crystal; space group; theory; result
BaCa2Te3; P-3m1; r²SCAN+rVV10; "11 component of the elastic stiffness tensor in Voigt notation 65.9 GPa; 12 component of the elastic stiffness tensor in Voigt notation 20.2 GPa; 13 component of the elastic stiffness tensor in Voigt notation 27.0 GPa; 33 component of the elastic stiffness tensor in Voigt notation 62.9 GPa; 44 component of the elastic stiffness tensor in Voigt notation 31.2 GPa; 14 component of the elastic stiffness tensor in Voigt notation 9.8 GPa"
Li3ZrCl7; Cm; r²SCAN+rVV10; formation energy -2.1 eV/atom
MgSc6Se8; Fm-3m; r2SCAN; "Mg–Se nearest-neighbor distance 2.71 Å; Sc–Se nearest-neighbor distance 2.72 Å"
KSr2MnBr8; P2/m; r²SCAN+U+rVV10 shifted to the HSE06 gap; "RI at 589 nm (29° from the c axis) 1.73; refractive index n_b at 589 nm 1.94; index of refraction at 589 nm along a principal axis tilted 31° from a 2.06"